Calculations on Rb4SSe in R-3m with DD-r2SCANH yield a calculated widest band gap in the vicinity of the Fermi level of 4.040 eV and a calculated E_gap (HOMO-LUMO) of 4.040 eV.

With HISS+SOC, we obtain for a free-standing 2D crystal of TlAuBr4 in No. 12 (2-layer-thick film) a CBM depth below vacuum of 5.51 eV.

Calculations on GaCo4Fe3 in No. 123 with r2SCAN+rVV10 yield a D(E) averaged from about 0.4 eV below to about 0.4 eV above EF of 0.247 states/eV per atom, a degree of spin polarisation around EF of 22.50 % and a largest on-site spin moment of 3.071 μ_B.

Calculations on the (001) surface of YWN2 in Pnma (5.2 Å film) with HSE yield an electron work function of 4.23 eV.